α-cristobalite SiO2(101) with 4.9 single silanols per nm², reaction O-Mn(C5H5)* + H2O + H2O → O-Mn(OH)* + CpH + H2O (co-reactant's ligand exchange; following O-H* + MnCp2 → O-Mn(C5H5)* + CpH; the grafted Mn is bonded to one O and one OH of the surface), 1.63 nm² cell by transition-state theory on HSE06-D3(BJ)//r2SCAN+rVV10 (remark: r2SCAN+rVV10 missed its lab check on barriers; a higher saddle may lie on the way; a second program differs on some of this step's energies; the products lie above the transition state; the reference surface isn't in its lowest form; the reference surface relaxed to a lower form) → common logarithm of the rate constant in s⁻¹ for the adsorbed reactant to cross the barrier at 100 °C -3.7, common logarithm of the rate constant in s⁻¹ for the adsorbed reactant to cross the barrier at 200 °C -0.3, common logarithm of the rate constant in s⁻¹ for the adsorbed reactant to cross the barrier at 300 °C 2.0, common logarithm of the rate constant in s⁻¹ for the adsorbed reactant to cross the barrier at 400 °C 3.5
dissociation of adsorbed PF₃ into adsorbed PF₂ and F on Pt(111) by harmonic transition-state theory on rev-vdW-DF2 (remark: this method missed its lab check on barriers) → log10 of the forward rate coefficient in s⁻¹ at 200 °C -1.3, log10 of the forward rate coefficient in s⁻¹ at 300 °C 1.2, log10 of the forward rate coefficient in s⁻¹ at 400 °C 2.9, log10 kb (s⁻¹ per site, unit coverages) at 300 °C 9.5, reactive sticking coefficient at 300 °C (log10) -1.0
m-zirconia, point defect Pd_Zr, total spin moment of 1 μB in the +1 charge state and 0 μB in the 0 charge state by HISS (remark: the same atoms are lower as another defect; such values missed their lab check) → Franck–Condon shift dFC in charge state +1, from the geometry of charge state 0 1.20 eV, Huang–Rhys factor on the q = +1 potential energy surface, starting from the q = 0 structure 33, effective vibrational energy ħΩ of the charge +1 state along the +1/0 configuration coordinate 31 meV, Franck–Condon shift dFC in charge state 0, from the geometry of charge state +1 1.15 eV, Huang–Rhys factor on the q = 0 potential energy surface, starting from the q = +1 structure 30, effective vibrational energy ħΩ of the charge 0 state along the +1/0 configuration coordinate 33 meV
bixbyite yttrium oxide, yttrium-site vanadium, Y site type: 6 × O at mean 2.28 Å, spin polarization 2 μB at q = 0 and 3 μB at q = -1 by DD-r2SCAN (remark: the host also self-traps holes; such values missed their lab check) → PL band width W(0 K) for hole capture by the -1 state 0.64 eV
hydroxylated hexagonal (wurtzite) ZnO(10-10) with terminal OH at 3.0, bridging OH at 3.0 and H₂O at 3.0 per nm², In atom (in C2H6In; bonded to 2 C, and to 2 O of the surface) of the adsorbed product of the step O-H* + InMe3 → O-InMe2* + CH4, adsorbed at an areal density of 0.75/nm² by r2SCAN+rVV10 (remark: the product may have lower forms) → shortest In–C bond length 2.14 Å, maximum bond distance r_max(In–C) 2.15 Å, minimum adsorbate–substrate bond length d(In–O) 2.14 Å, In-O bond length to surface (max) 2.24 Å, height above the topmost non-hydrogen atom of the adsorbate-free surface 1.5 Å
Cr on Mo's site beside an adatom of H in free-standing monolayer 2H-MoTe2 by r2SCAN+rVV10 (remark: the same atoms are lower as another defect; not checked against measurements) → formation energy when neutral (from bcc Cr, H2 gas and bcc Mo) 1.63 eV
1T-PtSe₂-monolayer-supported Sb4 cluster, minimum-energy configuration found, non-reacted with the surface by r2SCAN+rVV10 (remark: this method missed its lab check) → Eb = (E_slab + n E_atom − E_cluster/slab)/n 2.42 eV, energy required to break up into separate 2- and 2-atom clusters on the surface 2.96 eV
fluorinated m-ZrO₂(-111), F areal density 18.0 × 10¹⁴ cm⁻², reaction Zr* + 4 F* + 2 CH3CN(g) → Zr vacancy + ZrF4(CH3CN)2(g) at a top Zr atom (originally bonded to 6 F; already out on the surface, 6.4 Å from its lattice site), on a reconstructed surface, cell area 1.33 nm² by ωB97M-V//r2SCAN+rVV10 (remark: not checked against measurements; the surface has many rebuilt forms, and lower ones may exist; the surface is metastable, as it has a lower form) → ΔE_overall per atom removed 1.25 eV
hydroxylated anatase TiO2(001), with 4.7 terminal OH per nm², O atom (in C12H21O2Ti; bonded to C and Ti; accepting an H bond from O; one of 2 alike) of the adsorbed product of the step O-H* + Ti(C5Me5)(OMe)3 → O-Ti(C5Me5)(OMe)2* + MeOH, coverage 0.78 per nm² by r2SCAN ΔSCF on r2SCAN+rVV10 geometries (remark: its lab check passed, but had no case like this; the real surface's full reconstruction is left out; the product may have lower forms) → BE(O 1s) relative to E_vac of the surface prior to adsorption (single-line experimental calibration) 536.40 eV, ΔBE(O 1s) vs. the substrate peak 0.74 eV, initial-state contribution to the substrate-referenced oxygen 1s binding-energy shift -0.32 eV, final-state term of ΔEB(O 1s) relative to the substrate peak 1.06 eV
single gallium adatom on the silicon (100)-(2×1) surface with one hydrogen atom bonded to every dimer atom by transition-state theory on rev-vdW-DF2 with r2SCAN+rVV10's prefactor (remark: the same calculation in r2SCAN+rVV10 missed its lab check on barriers; only a scale, as the barrier is under 3 kT) → single-path hopping rate in the most favourable direction at 250 °C 1.3e+11 s⁻¹, single-path hopping rate in the most favourable direction at 400 °C 2.3e+11 s⁻¹
zircon (ZrSiO₄), F_O–Hᵢ, spin-1/2 center with charge -1 and roughly C1 symmetry by r2SCAN on HSE06 geometries → total spin population on the F atoms 0.02 electrons, total spin population on the H atoms 0.04 electrons, total spin population on the O atoms 0.17 electrons, total spin population on the Si atoms 0.03 electrons, total spin population on the Zr atoms 0.74 electrons
2-atom Ta cluster on hydroxylated monoclinic HfO₂(-111), with 2.3 terminal OH and 2.3 bridging OH per nm², minimum-energy geometry found, adsorbate–surface reaction allowed by HSE06+D3(BJ)//r2SCAN+rVV10 (remark: the same calculation in r2SCAN+rVV10 missed its lab check; it reacts with the surface, and a lower structure may well be missing) → Eb = (E_slab + n E_atom − E_cluster/slab)/n 5.30 eV